DFT results

formula, symmetry, system, method, result
wurtzite InN, -, +1.8% shear strain between [1-100] and [11-20], vdW-DF2, strain-induced change in total energy 0.922 meV atom⁻¹; shear stress 0.912 GPa
YRu2GeSi, #107, +1% biaxial strain in the (001) plane, rMS-RPBEl, strain-induced change in total energy 3.137 meV atom⁻¹; average in-plane stress (tensile positive) 2.977 GPa
CaPdAl6 intermetallic, #123, -2.4% biaxial strain in the (001) plane, MACE-MPA-0 (machine-learned potential), strain-induced change in total energy 7.123 meV atom⁻¹; average in-plane stress (tensile positive) -2.464 GPa
β-Al2TiO5, #63, +2% uniaxial strain along [001], PBEsol, strain-induced change in total energy 2.738 meV atom⁻¹; longitudinal stress in uniaxial tension (+) or compression (−) 4.173 GPa
SiC, #136, "-3% uniaxial strain along [100], other dimensions held", PET-MAD-S 1.6 (machine-learned potential), strain-induced change in total energy 10.45 meV atom⁻¹; longitudinal stress in uniaxial tension (+) or compression (−) -10.36 GPa
Ti2Pt2GeSi, #160, -3% biaxial strain in the (0001) plane, PBEsol, strain-induced change in total energy 31.65 meV atom⁻¹; average in-plane stress (tensile positive) -10.18 GPa
magnesium molybdenum nitride (MgMoN2), #194, "-4.5% biaxial strain in the (10-10) plane, other dimensions held", SevenNet-0 (machine-learned potential), strain-induced change in total energy 109.3 meV atom⁻¹; average in-plane stress (tensile positive) -43.13 GPa
ScNi5 intermetallic, #216, -0.8% biaxial strain in the (111) plane, PET-OMAD-S (machine-learned potential), strain-induced change in total energy 1.592 meV atom⁻¹; average in-plane stress (tensile positive) -2.750 GPa
silver aluminum tin sulfide (AgAlSnS4), #82, "+1.6% biaxial strain in the (001) plane, other dimensions held", LDA, strain-induced change in total energy 2.481 meV atom⁻¹; average in-plane stress (tensile positive) 1.171 GPa
strontium zinc fluoride (SrZn2F6), #12, -1.2% biaxial strain in the (001) plane, SevenNet-l3i5+D3(BJ) (machine-learned potential), strain-induced change in total energy 1.236 meV atom⁻¹; average in-plane stress (tensile positive) -1.097 GPa
AlInN2, P-4m2, "+3% uniaxial strain along [100], other dimensions held", PET-OMat-S (machine-learned potential), strain-induced change in total energy 10.16 meV atom⁻¹; longitudinal stress in uniaxial tension (+) or compression (−) 8.096 GPa
CuAu-type InGaAs2, -, +3% uniaxial strain along [001], PET-OMat-S+D3(BJ) (machine-learned potential), strain-induced change in total energy 4.142 meV atom⁻¹; longitudinal stress in uniaxial tension (+) or compression (−) 1.771 GPa